DFT results

Calculations on HfZrTiPd4As4 (space group Pm, No. 6) with r2SCAN meta-GGA yield an intraband plasma frequency of 1.01 eV, a root-mean-square Fermi velocity of 2.31 ×10⁵ m/s, a product of electrical resistivity ρ and carrier mean free path λ of 121 ×10⁻¹⁶ Ω m², a minimum plasma energy ħω_p of 0.79 eV, a max. plasma freq. of 1.12 eV and a ρ × λ (best axis) of 87.1 ×10⁻¹⁶ Ω m².
With r2SCAN meta-GGA, we obtain for SrPt2Sb2 (space group C2/m) an intraband plasma frequency of 4.54 eV, a root-mean-square Fermi velocity of 6.90 ×10⁵ m/s, a product of electrical resistivity ρ and carrier mean free path λ of 17.0 ×10⁻¹⁶ Ω m², a minimum plasma energy ħω_p of 4.46 eV, a max. plasma freq. of 4.67 eV and a ρ × λ (best axis) of 16.5 ×10⁻¹⁶ Ω m².
With r2SCAN meta-GGA, we obtain for Ca2CuAl2 (space group Immm, No. 71) an intraband plasma frequency of 4.00 eV, a root-mean-square Fermi velocity of 5.64 ×10⁵ m/s, a product of electrical resistivity ρ and carrier mean free path λ of 18.5 ×10⁻¹⁶ Ω m², a minimum plasma energy ħω_p of 2.77 eV, a max. plasma freq. of 4.55 eV and a ρ × λ (best axis) of 14.3 ×10⁻¹⁶ Ω m².
Calculations on Zr2AlAs (space group Amm2, No. 38) with r2SCAN meta-GGA yield an intraband plasma frequency of 2.90 eV, a root-mean-square Fermi velocity of 4.70 ×10⁵ m/s, a product of electrical resistivity ρ and carrier mean free path λ of 28.8 ×10⁻¹⁶ Ω m², a minimum plasma energy ħω_p of 2.87 eV, a max. plasma freq. of 2.92 eV and a ρ × λ (best axis) of 27.6 ×10⁻¹⁶ Ω m².
Calculations on Ba3Au2P4 (space group C2/m, No. 12) with r²SCAN+rVV10 yield an intraband plasma frequency of 2.55 eV, a root-mean-square Fermi velocity of 4.01 ×10⁵ m/s, a product of electrical resistivity ρ and carrier mean free path λ of 35.1 ×10⁻¹⁶ Ω m², a minimum plasma energy ħω_p of 1.28 eV, a max. plasma freq. of 3.28 eV and a ρ × λ (best axis) of 25.5 ×10⁻¹⁶ Ω m².
Calculations on MgNiSn (space group F-43m) with r2SCAN meta-GGA yield an intraband plasma frequency of 7.07 eV, a root-mean-square Fermi velocity of 8.45 ×10⁵ m/s and a product of electrical resistivity ρ and carrier mean free path λ of 8.45 ×10⁻¹⁶ Ω m².
With r2SCAN meta-GGA, we obtain for KPd2P2 (space group C2/m) an intraband plasma frequency of 3.47 eV, a root-mean-square Fermi velocity of 6.09 ×10⁵ m/s, a product of electrical resistivity ρ and carrier mean free path λ of 27.1 ×10⁻¹⁶ Ω m², a minimum plasma energy ħω_p of 0.51 eV, a max. plasma freq. of 4.75 eV and a ρ × λ (best axis) of 14.9 ×10⁻¹⁶ Ω m².
Calculations on Cs2SnAs (space group Pbcm, No. 57) with r²SCAN+rVV10 yield an intraband plasma frequency of 1.72 eV, a root-mean-square Fermi velocity of 5.28 ×10⁵ m/s, a product of electrical resistivity ρ and carrier mean free path λ of 105 ×10⁻¹⁶ Ω m², a minimum plasma energy ħω_p of 0.47 eV, a max. plasma freq. of 2.88 eV and a ρ × λ (best axis) of 41.1 ×10⁻¹⁶ Ω m².
Calculations on Sc2MgPd4Sn (space group R-3m, No. 166) with r2SCAN meta-GGA yield an intraband plasma frequency of 4.24 eV, a root-mean-square Fermi velocity of 5.72 ×10⁵ m/s, a product of electrical resistivity ρ and carrier mean free path λ of 16.4 ×10⁻¹⁶ Ω m², a minimum plasma energy ħω_p of 3.59 eV, a max. plasma freq. of 4.53 eV and a ρ × λ (best axis) of 14.4 ×10⁻¹⁶ Ω m².
With r2SCAN meta-GGA, we obtain for Ag7Zn2Sn2 (space group Cm, No. 8) an intraband plasma frequency of 5.25 eV, a root-mean-square Fermi velocity of 9.08 ×10⁵ m/s, a product of electrical resistivity ρ and carrier mean free path λ of 17.1 ×10⁻¹⁶ Ω m², a minimum plasma energy ħω_p of 5.05 eV, a max. plasma freq. of 5.54 eV and a ρ × λ (best axis) of 15.2 ×10⁻¹⁶ Ω m².
Calculations on Zr4VNi4P4 (space group I4/m, No. 87) with r2SCAN meta-GGA yield an intraband plasma frequency of 2.57 eV, a root-mean-square Fermi velocity of 2.30 ×10⁵ m/s, a product of electrical resistivity ρ and carrier mean free path λ of 18.7 ×10⁻¹⁶ Ω m², a minimum plasma energy ħω_p of 2.40 eV, a max. plasma freq. of 2.89 eV and a ρ × λ (best axis) of 15.5 ×10⁻¹⁶ Ω m².
Calculations on CoBe (space group Pm-3m) with r2SCAN meta-GGA yield an intraband plasma frequency of 7.27 eV, a root-mean-square Fermi velocity of 4.53 ×10⁵ m/s, a product of electrical resistivity ρ and carrier mean free path λ of 4.78 ×10⁻¹⁶ Ω m² and a spin polarization of the current of -18 %.
With r2SCAN meta-GGA, we obtain for La8Au2Ga (space group C2/m, No. 12) an intraband plasma frequency of 2.40 eV, a root-mean-square Fermi velocity of 2.87 ×10⁵ m/s, a product of electrical resistivity ρ and carrier mean free path λ of 26.3 ×10⁻¹⁶ Ω m², a minimum plasma energy ħω_p of 2.03 eV, a max. plasma freq. of 2.62 eV and a ρ × λ (best axis) of 22.7 ×10⁻¹⁶ Ω m².
Calculations on Mg6Ni2In (space group Immm, No. 71) with r2SCAN meta-GGA yield an intraband plasma frequency of 4.13 eV, a root-mean-square Fermi velocity of 5.46 ×10⁵ m/s, a product of electrical resistivity ρ and carrier mean free path λ of 17.3 ×10⁻¹⁶ Ω m², a minimum plasma energy ħω_p of 3.85 eV, a max. plasma freq. of 4.61 eV and a ρ × λ (best axis) of 14.4 ×10⁻¹⁶ Ω m².
With r2SCAN meta-GGA, we obtain for Hf4Al11Si (space group Pmmm) an intraband plasma frequency of 4.45 eV, a root-mean-square Fermi velocity of 6.31 ×10⁵ m/s, a product of electrical resistivity ρ and carrier mean free path λ of 17.4 ×10⁻¹⁶ Ω m², a minimum plasma energy ħω_p of 3.43 eV, a max. plasma freq. of 4.88 eV and a ρ × λ (best axis) of 14.4 ×10⁻¹⁶ Ω m².
Calculations on LiAg5Br8 (space group I-4, No. 82) with r²SCAN+rVV10 yield an intraband plasma frequency of 1.93 eV, a root-mean-square Fermi velocity of 2.44 ×10⁵ m/s, a product of electrical resistivity ρ and carrier mean free path λ of 34.6 ×10⁻¹⁶ Ω m², a minimum plasma energy ħω_p of 1.22 eV, a max. plasma freq. of 2.20 eV and a ρ × λ (best axis) of 26.6 ×10⁻¹⁶ Ω m².
Calculations on Y8Ni2Pd (space group C2/m, No. 12) with r2SCAN meta-GGA yield an intraband plasma frequency of 2.28 eV, a root-mean-square Fermi velocity of 2.24 ×10⁵ m/s, a product of electrical resistivity ρ and carrier mean free path λ of 22.8 ×10⁻¹⁶ Ω m², a minimum plasma energy ħω_p of 1.86 eV, a max. plasma freq. of 2.86 eV and a ρ × λ (best axis) of 14.9 ×10⁻¹⁶ Ω m².
Calculations on Sr2MgZn2 (space group C2/c) with r2SCAN meta-GGA yield an intraband plasma frequency of 3.03 eV, a root-mean-square Fermi velocity of 3.52 ×10⁵ m/s, a product of electrical resistivity ρ and carrier mean free path λ of 21.2 ×10⁻¹⁶ Ω m², a minimum plasma energy ħω_p of 2.62 eV, a max. plasma freq. of 3.40 eV and a ρ × λ (best axis) of 19.0 ×10⁻¹⁶ Ω m².
With r2SCAN meta-GGA, we obtain for WIr2 (space group Pnma) an intraband plasma frequency of 2.85 eV, a root-mean-square Fermi velocity of 4.32 ×10⁵ m/s, a product of electrical resistivity ρ and carrier mean free path λ of 30.5 ×10⁻¹⁶ Ω m², a minimum plasma energy ħω_p of 2.60 eV, a max. plasma freq. of 3.27 eV and a ρ × λ (best axis) of 23.4 ×10⁻¹⁶ Ω m².
With r2SCAN meta-GGA, we obtain for NiRh2Zn8 (space group Immm, No. 71) an intraband plasma frequency of 5.00 eV, a root-mean-square Fermi velocity of 6.52 ×10⁵ m/s, a product of electrical resistivity ρ and carrier mean free path λ of 13.5 ×10⁻¹⁶ Ω m², a minimum plasma energy ħω_p of 3.55 eV, a max. plasma freq. of 6.13 eV and a ρ × λ (best axis) of 9.50 ×10⁻¹⁶ Ω m².
Calculations on SrYTe2 (space group R-3m, No. 166) with r²SCAN+rVV10 yield an intraband plasma frequency of 3.90 eV, a root-mean-square Fermi velocity of 6.63 ×10⁵ m/s, a product of electrical resistivity ρ and carrier mean free path λ of 22.1 ×10⁻¹⁶ Ω m², a minimum plasma energy ħω_p of 3.25 eV, a max. plasma freq. of 4.19 eV and a ρ × λ (best axis) of 19.3 ×10⁻¹⁶ Ω m².
With r2SCAN meta-GGA, we obtain for Ti2In (space group Cmcm, No. 63) an intraband plasma frequency of 1.79 eV, a root-mean-square Fermi velocity of 2.19 ×10⁵ m/s, a product of electrical resistivity ρ and carrier mean free path λ of 37.5 ×10⁻¹⁶ Ω m², a minimum plasma energy ħω_p of 1.55 eV, a max. plasma freq. of 2.10 eV and a ρ × λ (best axis) of 29.6 ×10⁻¹⁶ Ω m².
With r2SCAN meta-GGA, we obtain for HfZrCuZn (space group P4mm, No. 99) an intraband plasma frequency of 2.82 eV, a root-mean-square Fermi velocity of 2.73 ×10⁵ m/s, a product of electrical resistivity ρ and carrier mean free path λ of 20.3 ×10⁻¹⁶ Ω m², a minimum plasma energy ħω_p of 2.71 eV, a max. plasma freq. of 3.04 eV and a ρ × λ (best axis) of 18.3 ×10⁻¹⁶ Ω m².
Calculations on Ni3Rh2 (space group Immm, No. 71) with r2SCAN meta-GGA yield an intraband plasma frequency of 6.03 eV, a root-mean-square Fermi velocity of 4.22 ×10⁵ m/s, a product of electrical resistivity ρ and carrier mean free path λ of 6.75 ×10⁻¹⁶ Ω m², a minimum plasma energy ħω_p of 4.97 eV, a max. plasma freq. of 6.97 eV and a ρ × λ (best axis) of 5.15 ×10⁻¹⁶ Ω m².